Simulation summary

amorphous-phase InGaZnO₄, H atom (neighbours Zn at 1.73 Å (which has 4 O); nearest O at 2.42 and 2.46 Å) with the most spin in its sphere at interstitial H (charge 0; as H on metal; nearest metals Zn at 1.7 Å, Zn at 2.7 Å, Zn at 2.8 Å, Ga at 2.9 Å and Zn at 3.0 Å) / r²SCAN (remark: a learned potential made the glass; this form is never the stable one in HSE06) / ¹H isotropic hyperfine coupling constant: 1036 MHz / principal value of A(¹H) with the smallest magnitude: 1035 MHz / ¹H A-tensor principal value (middle by absolute value): 1036 MHz / largest-magnitude eigenvalue of the ¹H hyperfine matrix: 1039 MHz
amorphous In-Ga-Zn-O (In:Ga:Zn = 1:2:1), H atom (neighbours Ga at 1.62 Å (which has 3 O), In at 2.01 Å (4 O); nearest O at 2.51 and 2.69 Å) at an O vacancy holding one H (charge 0; as H on metal; the missing O was bonded to 1 In, 1 Ga and 1 Zn; nearest metals Ga at 1.8 Å, In at 2.1 Å, Zn at 2.5 Å, Ga at 2.9 Å and Zn at 3.1 Å) / HSE06 on r²SCAN geometries (remark: not checked against measurements; a learned potential made the glass; it may ionize in a larger cell; this form is never the stable one in HSE06) / ¹H isotropic hyperfine coupling constant: 44.5 MHz / principal value of A(¹H) with the smallest magnitude: 38.7 MHz / ¹H A-tensor principal value (middle by absolute value): 39.0 MHz / largest-magnitude eigenvalue of the ¹H hyperfine matrix: 55.8 MHz
amorphous Ga-Zn mixed oxide with a molar Ga-to-Zn ratio of 1:5, H atom (neighbours Ga at 1.59 Å (which has 3 O), Zn at 1.82 Å (3 O); nearest O at 2.62 and 2.88 Å) at an O vacancy holding two H (charge +1; as two H on metals; the missing O was bonded to 2 Ga and 1 Zn; nearest metals Ga at 1.7 Å, Zn at 1.8 Å, Ga at 2.9 Å, Zn at 3.5 Å and Zn at 3.5 Å) / r²SCAN (remark: a learned potential made the glass; this form is never the stable one in HSE06) / ¹H isotropic hyperfine coupling constant: 45.1 MHz / principal value of A(¹H) with the smallest magnitude: 42.3 MHz / ¹H A-tensor principal value (middle by absolute value): 43.8 MHz / largest-magnitude eigenvalue of the ¹H hyperfine matrix: 49.3 MHz
amorphous In-Ga-Zn-O (In:Ga:Zn = 3:1:2), H that isn't a hydroxyl's at interstitial H (charge 0; with a neutral H atom or a hole on O) / LAK on r²SCAN geometries (remark: a learned potential made the glass; such forms are almost never the stable ones; most sites ionize in HSE06) / average isotropic ¹H hyperfine coupling constant over 9 sites: 777 MHz / ¹H hyperfine Fermi contact term (minimum over 9 sites): 312 MHz / A_iso(¹H) (maximum of 9 sites): 1298 MHz / standard deviation (1σ) of the ¹H isotropic hyperfine coupling constant over 9 sites: 319 MHz / isotropic ¹H hyperfine coupling (mean over the 3 sites where it's bonded to 1 In and 1 Zn): 661 MHz / isotropic ¹H hyperfine coupling (mean over the 3 sites where it's bonded to 2 Zn): 655 MHz
amorphous In-Ga-Zn oxide (In:Ga:Zn = 1:3:2), H atom (neighbours In at 2.25 Å (which has 4 O); nearest O at 2.32 and 2.63 Å) with the most spin in its sphere at interstitial H (charge 0; as H on metal; nearest metals In at 2.2 Å, Ga at 2.7 Å, Ga at 2.9 Å, Zn at 3.0 Å and Zn at 3.0 Å) / LAK on r²SCAN geometries (remark: a learned potential made the glass; this form is never the stable one in HSE06) / ¹H isotropic hyperfine coupling constant: 1230 MHz / principal value of A(¹H) with the smallest magnitude: 1229 MHz / ¹H A-tensor principal value (middle by absolute value): 1229 MHz / largest-magnitude eigenvalue of the ¹H hyperfine matrix: 1233 MHz
amorphous In-Ga-Zn oxide (In:Ga:Zn = 2:1:3), H atom (neighbours Zn at 1.62 Å (which has 3 O), Zn at 1.71 Å (3 O); nearest O at 2.58 and 2.71 Å) at an O vacancy holding one H (charge 0; as H on metal; the missing O was bonded to 2 In and 2 Zn; nearest metals Zn at 1.9 Å, In at 2.0 Å, Zn at 2.0 Å, In at 2.5 Å and In at 3.5 Å) / LAK on r²SCAN geometries (remark: not checked against measurements; a learned potential made the glass; it may ionize in a larger cell; this form is never the stable one in HSE06) / ¹H isotropic hyperfine coupling constant: 69 MHz / principal value of A(¹H) with the smallest magnitude: 67.6 MHz / ¹H A-tensor principal value (middle by absolute value): 68.2 MHz / largest-magnitude eigenvalue of the ¹H hyperfine matrix: 71.3 MHz
amorphous In-Ga-Zn-O (In:Ga:Zn = 4:1:1), H atom (neighbours In at 1.86 Å (which has 5 O), In at 1.90 Å (5 O); nearest O at 2.35 and 2.46 Å) at an O vacancy holding one H (charge 0; as H on metal; the missing O was bonded to 3 In and 1 Ga; nearest metals In at 1.8 Å, In at 1.9 Å, In at 2.5 Å, In at 3.3 Å and In at 3.4 Å) / LAK on r²SCAN geometries (remark: not checked against measurements; a learned potential made the glass; it may ionize in a larger cell; this form is never the stable one in HSE06) / ¹H isotropic hyperfine coupling constant: 14 MHz / principal value of A(¹H) with the smallest magnitude: 12.8 MHz / ¹H A-tensor principal value (middle by absolute value): 13.5 MHz / largest-magnitude eigenvalue of the ¹H hyperfine matrix: 15.8 MHz
amorphous In-Zn oxide (In:Zn = 1:3), H atom (neighbours Zn at 1.67 Å (which has 2 O), Zn at 1.77 Å (4 O); nearest O at 2.30 and 2.66 Å) at an O vacancy holding two H (charge +1; as two H on metals; the missing O was bonded to 4 Zn; nearest metals Zn at 1.7 Å, Zn at 2.0 Å, Zn at 2.5 Å, Zn at 3.2 Å and Zn at 3.5 Å) / HSE06 on r²SCAN geometries (remark: a learned potential made the glass; the structure isn't a minimum in HSE06; this form is never the stable one in HSE06) / ¹H isotropic hyperfine coupling constant: 520 MHz / principal value of A(¹H) with the smallest magnitude: 518 MHz / ¹H A-tensor principal value (middle by absolute value): 519 MHz / largest-magnitude eigenvalue of the ¹H hyperfine matrix: 523 MHz
amorphous In-Zn mixed oxide with a molar In-to-Zn ratio of 5:1, H atom (neighbours Zn at 1.75 Å (which has 4 O), In at 2.10 Å (4 O); nearest O at 2.29 and 2.43 Å) at interstitial H (charge 0; as H on metal; nearest metals Zn at 1.7 Å, In at 2.1 Å, In at 3.0 Å, In at 3.1 Å and In at 3.2 Å) / HSE06 on r²SCAN geometries (remark: a learned potential made the glass; the structure isn't a minimum in HSE06; this form is never the stable one in HSE06) / ¹H isotropic hyperfine coupling constant: 703 MHz / principal value of A(¹H) with the smallest magnitude: 701 MHz / ¹H A-tensor principal value (middle by absolute value): 703 MHz / largest-magnitude eigenvalue of the ¹H hyperfine matrix: 704 MHz
amorphous Ga-Zn mixed oxide with a molar Ga-to-Zn ratio of 1:2, H atom (neighbours Zn at 1.74 Å (which has 4 O), Zn at 1.83 Å (4 O), Zn at 1.87 Å (4 O); nearest O at 2.28 and 2.35 Å) at interstitial H (charge 0; as H on metal; nearest metals Zn at 1.7 Å, Zn at 1.8 Å, Zn at 1.9 Å, Zn at 2.8 Å and Zn at 3.5 Å) / r²SCAN (remark: a learned potential made the glass; the structure isn't a minimum in HSE06; this form is never the stable one in HSE06) / ¹H isotropic hyperfine coupling constant: 582 MHz / principal value of A(¹H) with the smallest magnitude: 581 MHz / ¹H A-tensor principal value (middle by absolute value): 582 MHz / largest-magnitude eigenvalue of the ¹H hyperfine matrix: 584 MHz
amorphous In-Ga-Zn-O (In:Ga:Zn = 1:1:4), H atom (neighbours Zn at 1.63 Å (which has 3 O), Ga at 1.83 Å (4 O); nearest O at 2.42 and 2.43 Å) at an O vacancy holding one H (charge 0; as H on metal; the missing O was bonded to 2 Ga and 2 Zn; nearest metals Zn at 1.4 Å, Ga at 1.9 Å, Ga at 2.3 Å, Zn at 2.6 Å and Zn at 3.0 Å) / HSE06 on r²SCAN geometries (remark: not checked against measurements; a learned potential made the glass; this form is never the stable one in HSE06) / ¹H isotropic hyperfine coupling constant: 116 MHz / principal value of A(¹H) with the smallest magnitude: 112 MHz / ¹H A-tensor principal value (middle by absolute value): 115 MHz / largest-magnitude eigenvalue of the ¹H hyperfine matrix: 121 MHz
amorphous In-Ga-Zn-O (In:Ga:Zn = 5:1:6), H atom (neighbours In at 1.80 Å (which has 4 O), In at 2.22 Å (5 O); nearest O at 2.63 and 2.67 Å) at an O vacancy holding one H (charge 0; as H on metal; the missing O was bonded to 3 In and 1 Ga; nearest metals In at 2.2 Å, Ga at 2.5 Å, In at 2.7 Å, In at 2.9 Å and Zn at 3.4 Å) / HSE06 on r²SCAN geometries (remark: not checked against measurements; a learned potential made the glass; it may ionize in a larger cell; this form is never the stable one in HSE06) / ¹H isotropic hyperfine coupling constant: 6.5 MHz / principal value of A(¹H) with the smallest magnitude: 5.8 MHz / ¹H A-tensor principal value (middle by absolute value): 6.0 MHz / largest-magnitude eigenvalue of the ¹H hyperfine matrix: 7.6 MHz
amorphous In-Zn mixed oxide with a molar In-to-Zn ratio of 1:2, H atom (neighbours Zn at 1.68 Å (which has 4 O), In at 2.39 Å (5 O); nearest O at 2.44 and 2.60 Å) with the most spin in its sphere at interstitial H (charge 0; as H on metal; nearest metals Zn at 1.7 Å, In at 2.4 Å, Zn at 2.8 Å, In at 2.9 Å and Zn at 3.1 Å) / LAK on r²SCAN geometries (remark: a learned potential made the glass; the structure isn't a minimum in HSE06; this form is never the stable one in HSE06) / ¹H isotropic hyperfine coupling constant: 703 MHz / principal value of A(¹H) with the smallest magnitude: 701 MHz / ¹H A-tensor principal value (middle by absolute value): 703 MHz / largest-magnitude eigenvalue of the ¹H hyperfine matrix: 705 MHz
amorphous Ga-Zn mixed oxide with a molar Ga-to-Zn ratio of 2:1, H that isn't a hydroxyl's at an O vacancy holding one H (charge 0; with one electron trapped on metals) / r²SCAN (remark: not checked against measurements; a learned potential made the glass; such forms are almost never the stable ones; some sites may ionize in a larger cell) / average isotropic ¹H hyperfine coupling constant over 14 sites: 52 MHz / ¹H hyperfine Fermi contact term (minimum over 14 sites): 1 MHz / A_iso(¹H) (maximum of 14 sites): 146 MHz / standard deviation (1σ) of the ¹H isotropic hyperfine coupling constant over 14 sites: 53 MHz / isotropic ¹H hyperfine coupling (mean over the 6 sites where it's bonded to 2 Ga): 82 MHz / isotropic ¹H hyperfine coupling (mean over the 7 sites where it's bonded to 1 Ga and 1 Zn): 28 MHz
amorphous In-Ga-Zn oxide (In:Ga:Zn = 2:1:1), H atom (neighbours Zn at 1.73 Å (which has 4 O); nearest O at 2.36 and 2.38 Å) with the most spin in its sphere at interstitial H (charge 0; as H on metal; nearest metals Zn at 1.7 Å, In at 2.5 Å, Ga at 2.6 Å, In at 2.7 Å and In at 2.7 Å) / r²SCAN (remark: a learned potential made the glass; this form is never the stable one in HSE06) / ¹H isotropic hyperfine coupling constant: 836 MHz / principal value of A(¹H) with the smallest magnitude: 834 MHz / ¹H A-tensor principal value (middle by absolute value): 836 MHz / largest-magnitude eigenvalue of the ¹H hyperfine matrix: 837 MHz
amorphous In-Ga-Zn-O (In:Ga:Zn = 1:1:2), H atom (neighbours Zn at 1.67 Å (which has 4 O), In at 2.19 Å (5 O); nearest O at 2.17 and 2.40 Å) with the most spin in its sphere at interstitial H (charge 0; as H on metal; nearest metals Zn at 1.7 Å, In at 2.2 Å, Zn at 2.4 Å, Zn at 2.6 Å and Zn at 3.2 Å) / HSE06 on r²SCAN geometries (remark: a learned potential made the glass; the structure isn't a minimum in HSE06; this form is never the stable one in HSE06) / ¹H isotropic hyperfine coupling constant: 837 MHz / principal value of A(¹H) with the smallest magnitude: 833 MHz / ¹H A-tensor principal value (middle by absolute value): 837 MHz / largest-magnitude eigenvalue of the ¹H hyperfine matrix: 841 MHz
amorphous In-Ga oxide (In:Ga = 1:2), H atom (neighbours Ga at 1.58 Å (which has 3 O), In at 2.20 Å (5 O); nearest O at 2.69 and 2.73 Å) at an O vacancy holding one H (charge 0; as H on metal; the missing O was bonded to 2 In and 1 Ga; nearest metals Ga at 1.6 Å, In at 2.2 Å, In at 2.7 Å, Ga at 3.1 Å and Ga at 3.4 Å) / r²SCAN (remark: not checked against measurements; a learned potential made the glass; this form is never the stable one in HSE06) / ¹H isotropic hyperfine coupling constant: 33.1 MHz / principal value of A(¹H) with the smallest magnitude: 30.0 MHz / ¹H A-tensor principal value (middle by absolute value): 31.4 MHz / largest-magnitude eigenvalue of the ¹H hyperfine matrix: 37.9 MHz
amorphous In-Ga-Zn-O (In:Ga:Zn = 1:4:1), H atom (neighbours Ga at 1.74 Å (which has 4 O), Ga at 1.81 Å (4 O); nearest O at 2.44 and 2.44 Å) at an O vacancy holding one H (charge 0; as H on metal; the missing O was bonded to 3 Ga; nearest metals Ga at 1.8 Å, Ga at 2.0 Å, Ga at 2.3 Å, In at 2.9 Å and Zn at 3.1 Å) / LAK on r²SCAN geometries (remark: not checked against measurements; a learned potential made the glass; the structure isn't a minimum in HSE06; this form is never the stable one in HSE06) / ¹H isotropic hyperfine coupling constant: 9.5 MHz / principal value of A(¹H) with the smallest magnitude: 7.7 MHz / ¹H A-tensor principal value (middle by absolute value): 8.5 MHz / largest-magnitude eigenvalue of the ¹H hyperfine matrix: 12.3 MHz
amorphous In-Ga-Zn oxide (In:Ga:Zn = 1:3:6), H atom (neighbours Zn at 1.81 Å (which has 4 O); nearest O at 2.33 and 2.39 Å) with the most spin in its sphere at interstitial H (charge 0; as H on metal; nearest metals Zn at 1.8 Å, Zn at 2.4 Å, Ga at 2.7 Å, Ga at 2.8 Å and In at 3.3 Å) / r²SCAN (remark: a learned potential made the glass; the structure isn't a minimum in HSE06; this form is never the stable one in HSE06) / ¹H isotropic hyperfine coupling constant: 1040 MHz / principal value of A(¹H) with the smallest magnitude: 1038 MHz / ¹H A-tensor principal value (middle by absolute value): 1040 MHz / largest-magnitude eigenvalue of the ¹H hyperfine matrix: 1042 MHz
amorphous In-Ga mixed oxide with a molar In-to-Ga ratio of 1:5, H atom (neighbours Ga at 1.64 Å (which has 4 O), Ga at 1.83 Å (4 O); nearest O at 2.41 and 2.60 Å) at an O vacancy holding one H (charge 0; as H on metal; the missing O was bonded to 3 Ga; nearest metals Ga at 1.7 Å, Ga at 1.9 Å, Ga at 2.2 Å, In at 3.1 Å and Ga at 3.4 Å) / HSE06 on r²SCAN geometries (remark: not checked against measurements; a learned potential made the glass; this form is never the stable one in HSE06) / ¹H isotropic hyperfine coupling constant: 11.4 MHz / principal value of A(¹H) with the smallest magnitude: 9.5 MHz / ¹H A-tensor principal value (middle by absolute value): 10.3 MHz / largest-magnitude eigenvalue of the ¹H hyperfine matrix: 14.3 MHz
amorphous Ga-Zn oxide (Ga:Zn = 5:1), H atom (neighbours Ga at 1.67 Å (which has 4 O), Ga at 1.94 Å (4 O); nearest O at 2.43 and 2.52 Å) at an O vacancy holding two H (charge +1; as one H on metal and a hydroxyl; the missing O was bonded to 3 Ga; nearest metals Ga at 1.8 Å, Ga at 1.9 Å, Ga at 2.3 Å, Zn at 2.8 Å and Ga at 3.0 Å) / HSE06 on r²SCAN geometries (remark: not checked against measurements; a learned potential made the glass; this form is never the stable one in HSE06) / ¹H isotropic hyperfine coupling constant: 17.8 MHz / principal value of A(¹H) with the smallest magnitude: 14.6 MHz / ¹H A-tensor principal value (middle by absolute value): 15.3 MHz / largest-magnitude eigenvalue of the ¹H hyperfine matrix: 23.4 MHz
amorphous In-Zn mixed oxide with a molar In-to-Zn ratio of 2:1, H atom (neighbours Zn at 1.80 Å (which has 4 O), In at 2.29 Å (5 O), In at 2.41 Å (4 O); nearest O at 2.33 and 2.47 Å) with the most spin in its sphere at an O vacancy holding two H (charge +1; as two H on metals; the missing O was bonded to 3 In and 1 Zn; nearest metals In at 2.2 Å, In at 2.2 Å, In at 2.5 Å, Zn at 2.6 Å and In at 3.3 Å) / r²SCAN (remark: a learned potential made the glass; the structure isn't a minimum in HSE06; this form is never the stable one in HSE06) / ¹H isotropic hyperfine coupling constant: 794 MHz / principal value of A(¹H) with the smallest magnitude: 792 MHz / ¹H A-tensor principal value (middle by absolute value): 794 MHz / largest-magnitude eigenvalue of the ¹H hyperfine matrix: 796 MHz
amorphous In-Ga-Zn oxide (In:Ga:Zn = 2:1:2), H atom (neighbours Zn at 1.74 Å (which has 4 O), Zn at 1.95 Å (4 O); nearest O at 2.37 and 2.44 Å) with the most spin in its sphere at interstitial H (charge 0; as H on metal; nearest metals Zn at 1.7 Å, Zn at 2.0 Å, In at 3.1 Å, Ga at 3.1 Å and Zn at 3.3 Å) / r²SCAN (remark: a learned potential made the glass; the structure isn't a minimum in HSE06; this form is never the stable one in HSE06) / ¹H isotropic hyperfine coupling constant: 738 MHz / principal value of A(¹H) with the smallest magnitude: 737 MHz / ¹H A-tensor principal value (middle by absolute value): 737 MHz / largest-magnitude eigenvalue of the ¹H hyperfine matrix: 740 MHz
amorphous In-Ga-Zn oxide (In:Ga:Zn = 3:1:1), H atom (neighbours In at 1.79 Å (which has 4 O), In at 2.29 Å (3 O); nearest O at 2.71 and 2.71 Å) at an O vacancy holding one H (charge 0; as H on metal; the missing O was bonded to 4 In; nearest metals In at 2.1 Å, In at 2.1 Å, In at 2.6 Å, In at 2.6 Å and In at 2.9 Å) / HSE06 on r²SCAN geometries (remark: not checked against measurements; a learned potential made the glass; it may ionize in a larger cell; this form is never the stable one in HSE06) / ¹H isotropic hyperfine coupling constant: 23.1 MHz / principal value of A(¹H) with the smallest magnitude: 17.6 MHz / ¹H A-tensor principal value (middle by absolute value): 18.1 MHz / largest-magnitude eigenvalue of the ¹H hyperfine matrix: 33.6 MHz